## SnP3/SiGe (110) interface
r²SCAN results
interface energy: 0.68 J/m²